DFT results

Tl5InO4 (space group C2/m) by r2SCAN+rVV10 -> theoretical band gap 0.49 eV
Cu5Mn2P4O18H2 (space group P-1, No. 2) by hybrid DFT (HSE06) -> theoretical band gap 3.39 eV
YRu2IrC (space group P4/mmm) by DFT (r2SCAN) -> theoretical band gap 0.00 eV
GaCr2V (space group Ama2, No. 40) by hybrid DFT (HSE06) -> theoretical band gap 0.00 eV
rock-salt sodium fluoride by hybrid DFT (HSE06) -> theoretical band gap 8.64 eV [observed: band gap = 11.5 eV (approximate)]
MoNb (space group Imma, No. 74) by DFT (r2SCAN) -> theoretical band gap 0.00 eV
NpCa2Li3S6 (space group C2/m, No. 12) by hybrid DFT (HSE06) -> theoretical band gap 2.06 eV
LaSiAs3 (space group Pbca, No. 61) by hybrid DFT (HSE06) -> theoretical band gap 0.00 eV
CdCa9O10 (space group C2/m, No. 12) by hybrid DFT (HSE06) -> theoretical band gap 5.09 eV
ordered Zr0.75Ti0.25O2 (space group I-42m, No. 121) by GW (G0W0@r2SCAN) -> theoretical band gap 5.52 eV
SnCaFr2Cl6 (space group Fm-3m, No. 225) by hybrid DFT (HSE06) -> theoretical band gap 4.47 eV
PtCs2Br4 (space group P4/mmm, No. 123) by hybrid DFT (HSE06) -> theoretical band gap 3.06 eV
ordered Cd0.5Zn0.5Te (space group R3m, No. 160) by hybrid DFT (HSE06) -> theoretical band gap 1.69 eV
CoPt6Cu (space group P4/mmm) by hybrid DFT (HSE06) -> theoretical band gap 0.00 eV
OsCuLaSrO6 (space group P1, No. 1) by hybrid DFT (HSE06) -> theoretical band gap 2.33 eV
Sn2Cs3Cl7 (space group I4/mmm, No. 139) by hybrid DFT (HSE06) -> theoretical band gap 1.74 eV
CsSbCl4 (space group C2/m, No. 12) by hybrid DFT (HSE06) -> theoretical band gap 4.39 eV
PtSrBaO4 (space group I4mm, No. 107) by hybrid DFT (HSE06) -> theoretical band gap 0.88 eV
Cr2AgTe4 (space group Fd-3m, No. 227) by hybrid DFT (HSE06) -> theoretical band gap 0.00 eV
Ga6RuNiBa2 (space group R-3m, No. 166) by DFT (r2SCAN) -> theoretical band gap 0.00 eV
ordered GdBeGe0.5Si0.5 (space group P-6m2, No. 187) by DFT (r2SCAN) -> theoretical band gap 0.00 eV
CrMgSi2O6 (space group P2_1/c, No. 14) by hybrid DFT (HSE06) -> theoretical band gap 3.27 eV
lutetium metaphosphate (space group Cc, No. 9) by hybrid DFT (HSE06) -> theoretical band gap 7.64 eV
Ag2CeSrBr8 (space group P-1, No. 2) by hybrid DFT (HSE06) -> theoretical band gap 1.52 eV